Calculations on substitutional Na on the Zr site (Na_Zr) in HfZr₂NbN₄ [P4/mmm, no. 123] (1 out of 8) with DFT (PBEsol) (remark: doubtful) yield a substitution energy of 2.63 eV.
With DFT (PBEsol), we obtain for substitutional Pd on the Ru site (Pd_Ru) in Ta₂RuCo₅ [Cmmm, no. 65] (1 out of 4) a substitution energy of -0.24 eV.
Calculations on substitutional Pb on the As site (Pb_As) (8-fold site) in ordered TaAs₁.₅P₀.₅ [C2/m, no. 12] (1 out of 18) with r²SCAN+SOC (remark: doubtful: it includes the strain energy of another functional's geometry) yield a substitution energy of 2.33 eV.
With optB88-vdW, we obtain for substitutional O on the N site (O_N) in YTaN₂ [R-3m, no. 166] (1 out of 14) (remark: doubtful: it includes the strain energy of another functional's geometry) a substitution energy of -1.41 eV.
Calculations on Rh substituting for Ni in B20 NiSi [P213] (1 in 16) with DFT-LDA (remark: doubtful: it includes the strain energy of another functional's geometry) yield a substitution energy of -0.69 eV.
With DFT (PBEsol), we obtain for substitutional Cl on the Se site (Cl_Se) in La₂RhSe [R-3m, no. 166] (1 out of 7) a substitution energy of -0.07 eV.
Calculations on substitutional In on the Ta site (In_Ta) in Heusler TaCo₂Al (1 out of 8) with r²SCAN+rVV10 yield a substitution energy of 1.64 eV.
With DFT-LDA, we obtain for In substituting for Sn in SnSi3CGe3 [R3m] (1 in 4) a substitution energy of -0.02 eV.
Calculations on substitutional Ta on the Y site (Ta_Y) in Mg₃Y₃Ir₂Zn [P31m, no. 157] (1 out of 9) with r²SCAN+rVV10 (remark: doubtful: it includes the strain energy of another functional's geometry) yield a substitution energy of 1.73 eV.
Calculations on substitutional In on the Ag site (In_Ag) in AgCuSn [F-43m, no. 216] (1 out of 8) with HSE06 hybrid DFT yield a substitution energy of -0.46 eV.
Calculations on substitutional Sb on the Nb site (Sb_Nb) in NbPt₂ [Immm, no. 71] (1 out of 9) with BEEF-vdW (remark: doubtful: it includes the strain energy of another functional's geometry) yield a substitution energy of 2.03 eV.
With MS1, we obtain for Ag substituting for Ni in Ti2Ni [Fd-3m] (1 in 8) (remark: doubtful: it includes the strain energy of another functional's geometry) a substitution energy of 1.13 eV.